According to r2SCAN meta-GGA, Sr<sub>2</sub>CoPdN (space group #123) has a mean Bader basin volume (Sr) of 18.4 Å³, a mean Bader basin volume (Co) of 18.5 Å³, a mean Bader basin volume (Pd) of 32.6 Å³ and a mean Bader basin volume (N) of 14.4 Å³.
At the r2SCAN meta-GGA level, Ca3Y3Pd4 (space group Amm2) shows a mean Bader basin volume (Ca) of 16.3 Å³, a mean Bader basin volume (Y) of 19.7 Å³ and a mean Bader basin volume (Pd) of 34.4 Å³.
According to r2SCAN meta-GGA, PrRuO<sub>3</sub> (space group #62) has a mean Bader basin volume (Pr) of 15.9 Å³, a mean Bader basin volume (Ru) of 11.8 Å³ and a mean Bader basin volume (O) of 11.4 Å³.
At the r2SCAN meta-GGA level, Ca8AlSn2 (space group Immm) shows a mean Bader basin volume (Ca) of 18.9 Å³, a mean Bader basin volume (Al) of 69.7 Å³ and a mean Bader basin volume (Sn) of 64.1 Å³.
According to r2SCAN meta-GGA, ReGa<sub>3</sub> (space group #136) has a mean Bader basin volume (Re) of 19.8 Å³ and a mean Bader basin volume (Ga) of 17.9 Å³.
According to r2SCAN+rVV10, Eu(SH)Br (space group #186) has a mean Bader basin volume (Eu) of 21.6 Å³, a mean Bader basin volume (H) of 6.6 Å³, a mean Bader basin volume (S) of 33.1 Å³ and a mean Bader basin volume (Br) of 41.0 Å³.
At the r2SCAN+rVV10 level, K<sub>3</sub>IBr<sub>2</sub> (space group #164) shows a mean Bader basin volume (K) of 22.3 Å³, a mean Bader basin volume (I) of 59.8 Å³ and a mean Bader basin volume (Br) of 49.0 Å³.
At the r2SCAN meta-GGA level, Sc<sub>2</sub>HfZrP<sub>4</sub> (space group #10) shows a mean Bader basin volume (Sc) of 10.5 Å³, a mean Bader basin volume (Hf) of 13.3 Å³, a mean Bader basin volume (Zr) of 13.4 Å³ and a mean Bader basin volume (P) of 24.9 Å³.
According to r2SCAN meta-GGA, Ti<sub>4</sub>Ru<sub>5</sub>Sn (space group #123) has a mean Bader basin volume (Ti) of 9.1 Å³, a mean Bader basin volume (Ru) of 19.2 Å³ and a mean Bader basin volume (Sn) of 15.2 Å³.
At the r2SCAN meta-GGA level, CaY<sub>3</sub>Ga<sub>2</sub> (space group #26) shows a mean Bader basin volume (Ca) of 15.8 Å³, a mean Bader basin volume (Y) of 20.1 Å³ and a mean Bader basin volume (Ga) of 40.1 Å³.
According to r2SCAN+U, Eu2CuO4 (space group I4/mmm) has a mean Bader basin volume (Eu) of 14.6 Å³, a mean Bader basin volume (Cu) of 11.5 Å³ and a mean Bader basin volume (O) of 12.4 Å³.
According to r2SCAN meta-GGA, CaSc<sub>2</sub>Ru (space group #123) has a mean Bader basin volume (Ca) of 19.5 Å³, a mean Bader basin volume (Sc) of 20.0 Å³ and a mean Bader basin volume (Ru) of 32.8 Å³.